Computed values

Within DD-RSH-CAM, the Mnᵢ defect in monoclinic HfO₂ (remark: a lower state may be missing; less sure for a partly filled d or f shell; a charge may not be stable; this method missed its lab check) is found to have a (+/0) defect level above the top of the valence band of 5.88 eV, a (+/0) defect level below the bottom of the conduction band of 0.90 eV, a (0/-) defect level above the top of the valence band of 6.00 eV and a (0/-) defect level below the bottom of the conduction band of 0.78 eV.
The As_{Zr} defect in ZrSiO₄ in I4₁/amd, tetragonal was studied in r²SCAN with HSE06 band edges + a polaron self-interaction correction (remark: may be too deep; a charge may not be stable; the host's gap may be too narrow; this method missed its lab check), where its (0/-) defect level above the top of the valence band equals 2.02 eV and its (0/-) defect level below the bottom of the conduction band equals 4.43 eV.
Within r²SCAN with HSE06 band edges, the Ga_{C} defect in 4H-SiC (at the 2b Wyckoff position with 4 Si nearest neighbours, average distance 1.88 Å) (remark: the host's gap may be too narrow; this method missed its lab check) is found to have a (2+/+) defect level above the top of the valence band of 0.72 eV, a (2+/+) defect level below the bottom of the conduction band of 2.42 eV, a (+/0) defect level above the top of the valence band of 1.32 eV, a (+/0) defect level below the bottom of the conduction band of 1.82 eV, a (0/-) defect level above the top of the valence band of 1.80 eV and a (0/-) defect level below the bottom of the conduction band of 1.34 eV. In experiments on SiC (4H, P63mc), the defect level above the valence band is 0.27 eV (for Ga, acceptor) and the defect level above the valence band is 0.267 eV (for Ga, acceptor, photoluminescence).
Within DD-RSH-CAM, the Fᵢ defect in rutile SnO₂ in P4₂/mnm, tetragonal (remark: a lower state may be missing; the guest may have taken a host atom's site; the host's gap may be too wide; this method missed its lab check) is found to have a (+/-) defect level above the top of the valence band of 3.26 eV and a (+/-) defect level below the bottom of the conduction band of 0.89 eV.
Within rev-vdW-DF2, Al_W point defect in suspended monolayer 2H-WS₂ (remark: such values missed their lab check) is found to have a (-/2-) defect level above the top of the valence band of 1.92 eV, a (-/2-) defect level below the bottom of the conduction band of -0.06 eV and a charge-state transition energy E(-1/-2) on the absolute vacuum scale of -4.01 eV.
Within r²SCAN with HSE06 band edges, the Taᵢ defect in cubic BN (remark: a lower state may be missing; not converged with the cell's size; spin-orbit coupling matters here, and is left out; less sure for a partly filled d or f shell; the host's gap may be too narrow) is found to have a (+/-) defect level above the top of the valence band of 4.29 eV and a (+/-) defect level below the bottom of the conduction band of 1.50 eV.
The Nb_{Mg} defect in MgO (charge-state-specific ground-state geometry) was studied in HSE06 hybrid DFT (remark: not checked against measurements), where its (3+/2+) defect level above the top of the valence band equals 2.67 eV.
a vacancy of Se beside a vacancy of Se in the same plane in free-standing monolayer 2H-MoSe2 was studied in HSE06 hybrid DFT (remark: the defect holds the carrier little better than the perfect sheet does; such values missed their lab check), where its (-/2-) defect level above the top of the valence band equals 2.20 eV, its (-/2-) defect level below the bottom of the conduction band equals -0.23 eV and its charge-state transition energy E(-1/-2) on the absolute vacuum scale equals -3.52 eV.
Cl on P's site in zinc-blende AlP in F-43m was studied in r²SCAN with HSE06 band edges, where its (2+/+) defect level above the top of the valence band equals 1.81 eV, its (2+/+) defect level below the bottom of the conduction band equals 0.48 eV, its (+/0) defect level above the top of the valence band equals 2.13 eV and its (+/0) defect level below the bottom of the conduction band equals 0.15 eV.
an extra Mo atom in amorphous SiOCN with 11% H (mean over cells' lowest sites) was studied in r²SCAN+rVV10 on r²SCAN geometries (remark: not checked against measurements; the glass is a bond-switching model), where its (2+/+) defect level above the top of the valence band equals 1.02 eV and its (+/0) defect level above the top of the valence band equals 2.07 eV.
Within HSE06 hybrid DFT, the F_{O} defect in HfSiO₄ in I4₁/amd, tetragonal (charge-state-specific ground-state geometry) (remark: a doubtful state; not checked against measurements) is found to have a (+/-) defect level above the top of the valence band of 5.50 eV, a pressure dependence of the (+1/-1) level above EV, d(ET − EV)/dP of 12 meV/GPa and a pressure dependence of the (+1/-1) level depth below EC, d(EC − ET)/dP of 13 meV/GPa.
Within HSE06 hybrid DFT, H on As's site in In3AlAs4 in P-43m (an ordered alloy) (remark: spin-orbit coupling matters here, and is left out) is found to have a (2+/0) defect level above the top of the valence band of 0.49 eV and a (2+/0) defect level below the bottom of the conduction band of 0.55 eV.